DFT results

gaseous S(O)H2, name: dihydridooxosulfur by ωB97M-V without VV10//ωB97X-D3(BJ) (remark: not checked against measurements) → mean static electronic polarizability 4.09 Å³
gaseous ICl3, name: iodine trichloride by ωB97M-V without VV10//ωB97X-D3(BJ) (remark: not checked against measurements) → mean static electronic polarizability 13.7 Å³
gaseous IrO3, name: iridium trioxide by ωB97M-V without VV10//ωB97X-D3(BJ) (remark: not checked against measurements) → mean static electronic polarizability 6.76 Å³
gaseous Mo(MeCp)(CO), name: carbonyl(methylcyclopentadienyl)molybdenum by ωB97M-V without VV10//ωB97X-D3(BJ) (remark: not checked against measurements; a ground state's spin is unsure) → mean static electronic polarizability 18.2 Å³
gaseous Si(tBu)F2, name: (tert-butyl)difluorosilicon by ωB97M-V without VV10//ωB97X-D3(BJ) (remark: not checked against measurements) → mean static electronic polarizability 11.8 Å³
gaseous CoCl(CO), name: carbonylchlorocobalt by ωB97M-V without VV10//ωB97X-D3(BJ) (remark: not checked against measurements) → mean static electronic polarizability 8.82 Å³
gaseous SF, name: sulfur monofluoride by ωB97M-V without VV10//ωB97X-D3(BJ) (remark: not checked against measurements) → mean static electronic polarizability 3.31 Å³
gaseous HfOCl, name: chlorooxohafnium by ωB97M-V without VV10//ωB97X-D3(BJ) (remark: not checked against measurements) → mean static electronic polarizability 12.4 Å³